Calculated properties

formula; space group; method; remark; total energy with respect to the P-6m2 structure [meV/atom]
Ti-Cu compound TiCu; #166; DFT-PBE; doubtful: it includes the strain energy of another functional's geometry; 2.89
cadmium mercury telluride (CdHgTe₂); #160; DFT-PBE; -; -148.3
NiAs-type niobium monosulfide; #194; rSCAN; doubtful: it includes the strain energy of another functional's geometry; 343.6
monoclinic indium monoselenide; -; DFT (LDA); doubtful: it includes the strain energy of another functional's geometry; 2.76
orthorhombic beryllium silicon nitride; #33; DFT-PBEsol; doubtful: it includes the strain energy of another functional's geometry; -1114
6H-silicon carbide; #186; DFT (LDA); doubtful: it includes the strain energy of another functional's geometry; -571.3
MoNbN2; P4/mmm; DFT-PBE; doubtful: it includes the strain energy of another functional's geometry; 84.74
h-BN; P63/mmc; DFT-PBEsol; doubtful: it includes the strain energy of another functional's geometry; 1.34
cadmium zinc sulfide (CdZnS₂); #160; DFT (LDA); -; -185.7
Lu-Y compound LuY; #221; WC; doubtful: it includes the strain energy of another functional's geometry; 151.9
Ti-Co compound TiCo; #166; DFT (LDA); doubtful: it includes the strain energy of another functional's geometry; -52.16
Co-Cu compound CoCu; #166; AM05; doubtful: it includes the strain energy of another functional's geometry; -16.90
SrCaO2; P4/mmm; DFT-PBEsol; -; -78.07
hexagonal GaTe; P63/mmc; r2SCAN+rVV10; -; 0.05
CoFe; Cmmm; DFT (LDA); doubtful: it includes the strain energy of another functional's geometry; 117.6
indium aluminum nitride (InAlN₂); #33; PW91; doubtful: it includes the strain energy of another functional's geometry; -383.0